First-principles data

Formula  Symmetry  Method  Remark  Formation energy referenced to the Cmmm phases of Sc6Zn5Si and Sc6Cd5Si [meV per atom]
Sc6Zn4CdSi  Cmmm  N12  doubtful: it includes the strain energy of another functional's geometry  9.407